Calculations on monoclinic Ba₂InSi₃ in Cm (on the lattice of Ba2InGa3) with BEEF-vdW yield a density of states within about 0.2 eV of the Fermi energy of 0.546 states/eV per atom.
Calculations on NbAl in Fd-3m (on the lattice of WAl) with r2SCAN yield a density of states within about 0.2 eV of the Fermi energy of 0.712 states/eV per atom and a mean Fermi speed of 4.218 10⁵ m/s.